According to PBE+U, MgO4TlV (Pnma, no. 62) has a lattice constant a of 9.638 Å, a lattice constant b of 7.420 Å and a lattice constant c of 5.762 Å.
According to DFT (r2SCAN), AsMg3P (Cmme, no. 67) has a formation energy of -0.62 eV per atom.